compound	space group	system	theory	remark	result
ordered In₀.₇₅Al₀.₂₅As	P4̄3m, No. 215	Pb_In, an ordered alloy	r2SCAN+rVV10 with HSE06 band edges + a hydrogenic model with r2SCAN's band mass	spin-orbit coupling matters here, and is left out; this method missed its lab check	donor level (+/0) above E_v 1.03 eV; donor level (+/0) below E_c 0.00 eV
silicon carbodiimide nitride	Aea2, No. 41	Re_Si	DFT-HSE06	-	zero-phonon line energy E_ZPL for capture of an electron by the defect with charge +1 3.45 eV; Franck–Condon shift for electron capture at charge +1 0.64 eV; average vibrational quantum for electron capture by a centre of charge +1 128 meV; classical electron capture barrier for charge state +1 3.08 eV; luminescence peak if a centre of charge +1 captures an electron radiatively 2.81 eV; luminescence band width at 300 K for capture of an electron by the defect with charge +1 0.68 eV
HfCp2N adsorbed on Hf/N-terminated HfN(100)	-	-	rev-vdW-DF2	an adsorbate's ring lies on the surface, and has nearly left its metal	intra-adsorbate Hf–H bond length 2.07 Å; intra-adsorbate C–H bond length 1.17 Å; intra-adsorbate Hf–N bond length 1.90 Å
gaseous IrH(CO)3	-	name: tricarbonylhydridoiridium	G0W0@ωB97X-D3(BJ)//ωB97X-D3(BJ)	not checked against measurements	ionization energy of occupied level 7, counted from the highest, degenerate levels grouped 16.3 eV; ionization energy of occupied level 8, counted from the highest, degenerate levels grouped 16.7 eV; ionization energy of occupied level 9, counted from the highest, degenerate levels grouped 17.7 eV; ionization energy of occupied level 10, counted from the highest, degenerate levels grouped 19.5 eV; ionization energy of occupied level 11, counted from the highest, degenerate levels grouped 20.1 eV; ionization energy of occupied level 12, counted from the highest, degenerate levels grouped 35.4 eV
OH-terminated α-cristobalite SiO₂(101) with 4.9 single Si-OH groups per nm²	-	band of the O-H stretch of OH bonded to Hf and Si (one mode per cell) at the reacting site before the step Hf-O-H* + AlMe3 → Hf-O-AlMe2* + CH4 (earlier: HfCl4 binds at O-H and loses Cl as HCl, then H2O replaces the grafted group's Cl with OH, releasing HCl (three times)), 1.6 nm² cell	r2SCAN+rVV10	such values missed their lab check in r2SCAN+rVV10	harmonic vibrational frequency 3693 cm-1; Morse-corrected vibrational frequency 3501 cm-1; harmonic freq. (deuterated, H → D) 2688 cm-1
the aqueous oxidation of the Si-Ge bond of SiH2(GeH3)-GeH3 (a cluster model of SiGe) by peracetic acid with HF	-	3 further explicit waters, etchant at 1 mol/L, its parts already together, an alternative to the lowest path found, multistep oxidation	ωB97M-V/SMD//B3LYP-D4	this method missed its lab check; rough, as a constrained structure stands in for a saddle; ωB97M-V's barriers for Ge and SiGe are far above those from measured etch rates	ΔG‡(25 °C, largest rise from reactants or any earlier minimum) 119.2 kJ/mol
amorphous In-Ga oxide (In:Ga = 3:1)	-	O atom (neighbours In at 2.10 Å (which has 5 O), In at 2.20 Å (5 O), In at 2.24 Å (5 O), In at 2.36 Å (6 O)), defect-free, quenched sample 7, 1 eV broadening, energy scale calibrated to ZnO's measured peak	r2SCAN with a full core hole	such values missed their lab check; a learned potential made the glass	O K-edge absorption threshold (taken at a cross-section of 0.25 Mb) 531.51 eV; O K-edge XAS centroid (528–548 eV) 538.01 eV; O K-edge XANES peak energy (peak 1 of 2) 533.4 eV; O K-edge absorption peak energy (2nd of 2 peaks) 539.4 eV
AlN(0001) with 3/4 ML of F (1 ML = one per top-layer Al atom)	-	surface Al atom (bonded to 3 N and F; 1.8 Å below the adsorbate-free surface's top heavy atom; one of 2 alike) beside intact adsorbed SiH4, coverage 1.00 per nm²	r2SCAN ΔSCF on r2SCAN+rVV10 geometries	its lab check passed, but had no case like this; the slab has an unscreened polarization field; the slab's own field lowers the top's lines by roughly 0.55 eV against the substrate's; a bond of the surface opens	Al 2p3/2 relative binding energy (substrate line set to zero) 0.86 eV; initial-state Al 2p3/2 chemical shift referenced to the substrate signal 0.56 eV
OH-covered a-Ta₂O₅ with 4.7 OH nm⁻²	-	reaction O-H* + O-Ta(NtBu)(NEt2)2* → (O)2Ta(NtBu)(NEt2)* + HNEt2 (later ligand exchange; following O-H* + Ta(NtBu)(NEt2)3 → O-Ta(NtBu)(NEt2)2* + HNEt2; the grafted Ta is bonded to one O of the surface), 1.27 nm² cell	RPBE//r2SCAN+rVV10	not checked against measurements; may be largely strain; one patch of a glass that a learned potential made; other bonds change too; the starting surface has a lower form	reaction energy to the separated products -0.77 eV; reaction energy ΔE before by-product desorption, products adsorbed 0.35 eV; energy of desorption of the gaseous product -1.12 eV
amorphous multicomponent oxide with In, Ga and Zn cations in a mole ratio of 2:1:1	-	O atom (neighbours Zn at 2.09 Å (which has 4 O), In at 2.11 Å (5 O), Zn at 2.27 Å (5 O), In at 2.28 Å (6 O)), defect-free, quenched sample 5, 1 eV broadening, energy scale calibrated to ZnO's measured peak	r2SCAN with half a core hole	not checked against measurements; a learned potential made the glass	σ_peak (O K-edge absorption, 1st of 2 peaks) 1.11 Mb; O K-edge XAS peak cross-section (peak 2 of 2) 0.87 Mb
bare hexagonal La₂O₃(0001) surface	-	O atom (in C5H7O2; bonded to C, and to 3 La of the surface) of reacted acetylacetone (enol) (split into C5H7O2 (on La) and H (on O)), coverage 0.83 per nm²	r2SCAN ΔSCF on r2SCAN+rVV10 geometries	its lab check passed, but had no case like this; the substrate's O line converged slowly; other products may be lower; a little less sure, as it converged slowly	O 1s relative binding energy (substrate line set to zero) 3.01 eV; final-state (screening) contribution to the O 1s binding energy shift from the substrate line 0.98 eV
transition state of the gas-phase ligand exchange Ru(CH2CHCH2)2(cod) + Al(CH3)3 → Ru(CH2CHCH2)(CH3)(cod) + Al(CH2CHCH2)(CH3)2	-	singlet path, step 1 of 2; cod: 1,5-cyclooctadiene	ωB97X-D3(BJ)	-	Ru–C distance (bond broken in the reaction) 2.25 Å; ruthenium-carbon bond order from Mayer analysis for the bond that the reaction breaks 0.72; Al–C distance (bond broken in the reaction) 2.05 Å; aluminum-carbon bond order from Mayer analysis for the bond that the reaction breaks 0.74; distance between the Ru and C atoms that become bonded in the reaction 2.41 Å; Mayer bond order of the Ru–C bond formed in the reaction 0.42
HCOOH* → COOH* + H* on Cp-precovered Ru(0001) (1.3 Cp/nm²)	-	1.59 nm² cell	rev-vdW-DF2	not checked against measurements	reaction energy with each species adsorbed separately -0.85 eV
H:Si₀.₅Ge₀.₅(100)-2×1 with both atoms of every dimer singly H-terminated	-	gain peak (mostly the rock of CH3 bonded to N) in the infrared difference spectrum (after less before, reacting groups only, field normal to the surface, 20 cm-1 line width) of the step Si-H* + Hf(NEtMe)4 → Si-Hf(NEtMe)3* + HNEtMe, 1.2 nm² cell	r2SCAN+rVV10	not checked against measurements; one random arrangement of the alloy; the product may have lower forms	increase in infrared intensity per cell (equivalent single line of the same height) 9.8 km/mol
uncovered (0001) face of cobalt	-	surface Co atom (bonded to 9 Co, and to C of the adsorbate; level with the adsorbate-free surface's top heavy atom) beside intact adsorbed RuCp2, coverage 1.19 per nm²	r2SCAN ΔSCF on r2SCAN+rVV10 geometries	its lab check passed, but had no case like this; partly dissociated, with a bond stretched by over 18%; its calibration, in a metal, may not carry over; at best metastable, as a reacted form is lower; about the mean of a spin-split line	Co 2p3/2 core-level binding energy (CLBE, Fermi-level reference, aligned to one measured peak) 778.30 eV
Co grain-boundary diffusion in fcc Ir along the Σ5 (210)[001] symmetric tilt boundary	-	-	DFT-PBEsol	the same calculation in r2SCAN missed its lab check	excess energy of Co on a substitutional site over the most favorable Co configuration there 0.00 eV; substitutional cobalt–iridium vacancy pair energy relative to the most stable cobalt state there 1.38 eV; energy of interstitial or interstitialcy Co above the most favourable Co configuration there 0.52 eV
Ge(111) capped by a monolayer of H, one on each topmost Ge	-	etch step (*Ge)GeH2Cl + H(g) → *Ge• + GeH3Cl(g) (H• breaking the last Ge-Ge back bond), 1.25 nm² cell	transition-state theory on RPBE//r2SCAN+rVV10	r2SCAN+rVV10 missed its lab check on barriers; semilocal DFT tends to lower or remove radicals' barriers	log10 of the rate in s⁻¹ at which a free site reacts over the barrier with the gas at 1 Torr, 25 °C 1.8; log10 of the rate in s⁻¹ at which a free site reacts over the barrier with the gas at 1 Torr, 250 °C 3.3; log10 of the rate in s⁻¹ at which a free site reacts over the barrier with the gas at 1 Torr, 600 °C 4.1
oxygen interstitial near the heterointerface of an amorphous HfO₂ film on amorphous In₂O₃	-	1.4 Å into the amorphous In2O3 from interface 1, bonded to 2 In + 1 O at charge +2, bonded to 4 In at charge -2	TASK	one site in one model; not converged with the cell's size; its depth differs with its charge; the same calculation in HSE06 missed its lab check	effective Hubbard correlation energy U of the defect at charge 0 1.18 eV
tantalum disilicide	P6₂22, No. 180	Fe diffusion by exchange with a vacancy, on Ta's site, paired with a vacancy of Ta, rich limits set by the pure elements or spontaneous vacancies, ignoring other compounds	RPBE on r2SCAN geometries	the same calculation in r2SCAN missed its lab check; an upper bound; a lower path may be missing; diffusion in real samples may be far faster	Q with thermal equilibrium vacancies (Ta-rich limit) 7.95 eV; Q with thermal equilibrium vacancies (Si-rich limit) 6.62 eV
Sn diffusion along the Cu(111)/Ru(0001) coincidence interface	-	matched at 13:12 surface cells, rotated by 16.1°, Ru strained by -2.7% and -2.7%	DFT-r2SCAN	this method missed its lab check; an idealized interface	E_segr vs the solute in its ground-state site in bulk Cu (<0 = bound) -0.45 eV
the aqueous cleavage of the Si-N bond of Si(SiH3)2(NH2)-NHSiH3 (a cluster model of silicon-rich nitride) by OH⁻	-	3 further explicit waters, etchant at 1 mol/L, associative path	ωB97M-V/C-PCM//B3LYP-D4	this method missed its lab check; in ωB97M-V/SMD it lies below a neighboring minimum, so is no barrier from that side	Gibbs free energy of the fourth transition state (H transfer) relative to the separated reactants at 25 °C 35.7 kJ/mol
the reaction SiH3CH3* → CH3* + SiH3* on Si-terminated CoSi2(111) precovered with 1.8 PF3 per nm²	-	1.12 nm² cell	optB88-vdW//rev-vdW-DF2	the same calculation in rev-vdW-DF2 missed its lab check on clean surfaces' barriers	activation energy from the adsorbed reactant 1.74 eV; reverse activation barrier from the separately adsorbed products 2.21 eV; transition-state energy relative to the gas-phase reactant 1.31 eV; transition-state destabilisation relative to the clean surface, both energies referenced to the gas (positive = less stable) -0.14 eV
amorphous Ga-Zn-O with Ga:Zn = 1:5	-	Zn atom (bonded to 4 O; 3.30 Å from the defect) (the higher in coupling of 2 such) at an O vacancy holding one H (charge -1; as H on metal; the missing O was bonded to 1 Ga and 3 Zn; nearest metals Ga at 1.6 Å, Zn at 1.7 Å, Zn at 2.1 Å, Zn at 2.2 Å and Zn at 3.0 Å)	LAK on r2SCAN geometries	such values missed their lab check; a learned potential made the glass; it may ionize in a larger cell; metals trap two of the electrons, and in HSE06 such forms are almost never as stable as charge +1; the sign means little, as η is near 1	C_Q(⁶⁷Zn) 12.3 MHz
substitutional Nb impurity at a lattice site 1.5 Å beneath the (100) surface of W	-	-	r2SCAN+rVV10 on rescaled rev-vdW-DF2 geometries	the same calculation in rev-vdW-DF2 missed its lab check on pure metals	substitution energy E_sub (Nb on the W site, elemental solid reference states) -0.21 eV; impurity segregation energy, E(this site) − E(same site type 4.6 Å deep) -0.02 eV